First-principles data

LaPdGa₂Si (Imm2); r²SCAN; unit cell dimension a 4.225 angstrom; lattice constant b 4.240 angstrom; lattice constant c 10.60 angstrom; mass per unit volume 7.222 g/cc; mean nearest-neighbour distance 2.646 angstrom; minimum nearest-neighbour distance 2.482 angstrom
CuHg₂GaS₄ (I-4), substitutional In on the Hg site (site 1 of 2), 1 in 8; r²SCAN; unit cell dimension a 5.697 angstrom; lattice constant c 10.95 angstrom; avg. dopant–NN distance (4 neighbors) 2.523 angstrom; volume change per atom 1.032 %